Calculated properties

r2SCAN+rVV10 run on bare W(110), H2 adsorbed on a full inhibitor layer of acetylacetone (enol) (bound by Hacac → C5H7O2* + ½ H2; 2.7 per nm²), 1.48 nm² cell finished: nearest molecule-to-surface H-H distance = 2.58 Å, net QTAIM (Bader) charge of the adsorbed species = 0.00 e
PBE0-D3(BJ)//ωB97X-D3(BJ) run on the gas-phase dissociative electron attachment e⁻ + SbCl2(NMe2) → SbCl(NMe2) + Cl⁻ (remark: not checked against measurements) finished: thermochemical threshold at 0 K = -0.02 eV